At the DFT (r2SCAN) level, NaAu3ZrTe4 (P-42m) (-3.6% biaxial strain in the (100) plane) shows an energy relative to the unstrained cell of 15.67 meV/atom and a mean in-plane stress, positive in tension of -2.322 GPa. According to DFT (r2SCAN), cubic NaAg2AlF6 (sodium silver aluminum fluoride) (Fm-3m) (at 4.5 GPa) (remark: doubtful) has a hole mass (harmonic mean over directions) of 2.938 m_e. According to r2SCAN+rVV10, GaAl5P4As2 (Cm) (-2% biaxial strain in the (001) plane) has a hole mass (harmonic mean over directions) of 0.388 m_e. According to evGW0@r2SCAN, cubic selenium hexafluoride (Im-3m) (at 6 GPa) has a calculated smallest direct gap of 10.63 eV. According to PET-OMat-S (machine-learned potential), monoclinic Hf-Ir-Al compound Hf2IrAl5 (C2/m) has a lowest optical phonon at the zone centre (negative if imaginary) of -89.02 cm⁻¹. According to DFT-PBEsol, trigonal Nb-Ta-Mo compound Nb4Ta3Mo2 (P-3m1) (at 8 GPa) has a volume of 16 Å³/atom. At the DFT (r2SCAN) level, HfGeO4 (P-4m2) shows a lattice constant a of 3.414 Å, a lattice constant c of 5.391 Å, a density of 8.329 g/cm³ and a mean distance to the nearest neighbour of 1.931 Å. At the DFT (r2SCAN) level, tetragonal Hf-Al-Ga compound HfAlGa2 (P4/mmm) shows a bulk modulus of 110 GPa.